Calculated properties

Crystal & Space group & System & Theory & Remark & Electron affinity (EA) [eV] \\
\hline
ordered W0.5Mo0.5S0.5Se1.5 & P21/m & two-dimensional structure, number of layers: 1 & r2SCAN+D3(BJ) & doubtful & 4.0 \\